Simulation summary

## InGaZnO4 in the amorphous phase, Ga atom (bonded to 4 O; 3.69 Å from the defect) at interstitial H (charge -1; as a hydroxyl; nearest metals Ga at 2.5 Å, Ga at 2.7 Å, In at 2.8 Å, Ga at 3.2 Å and Zn at 3.2 Å)
r2SCAN meta-GGA results
remark: such values missed their lab check; a learned potential made the glass; it may ionize in a larger cell; metals trap two of the electrons, and in HSE06 such forms are almost never as stable as charge +1; includes a lasting rearrangement of the glass
gallium-71 quadrupolar coupling C_Q: 12.7 MHz
EFG asymmetry parameter η: 0.07

## Ga2O3 in the amorphous phase, Ga atom (bonded to 4 O; 3.20 Å from the defect) at an O vacancy holding two H (charge 0; as two H on metals; the missing O was bonded to 3 Ga; nearest metals Ga at 1.8 Å, Ga at 1.8 Å, Ga at 2.5 Å, Ga at 3.1 Å and Ga at 3.5 Å)
r2SCAN meta-GGA results
remark: such values missed their lab check; a learned potential made the glass
gallium-71 quadrupolar coupling C_Q: 24.5 MHz
EFG asymmetry parameter η: 0.16